Computed values

## RP-structured Ba5Sn4O13, at zero stress
DFT (LDA) results
remark: not checked against measurements
energy relative to 4 perovskite BaSnO3 + 1 rock-salt BaO: -493.5 meV per formula unit